Simulation summary

α-SnO [P4/nmm] by r2SCAN0 => calculated smallest direct band-gap energy E_g,dir 3.65 eV, density 6.32 g cm⁻³; vs measured: smallest direct gap 2.27 eV, density 6.446 g/cm³ (tetragonal, 273 K)
HgAg2GeTe2S2 [C2] by DFT-HSE06 => calculated smallest direct band-gap energy E_g,dir 1.05 eV, calculated band-gap energy (incl. SOC) 0.92 eV
VBa3O6 [Cmc21] by DFT-HSE06 => calculated smallest direct band-gap energy E_g,dir 1.15 eV
AuAg3O2 [R-3m] by DFT-HSE06 => calculated smallest direct band-gap energy E_g,dir 1.60 eV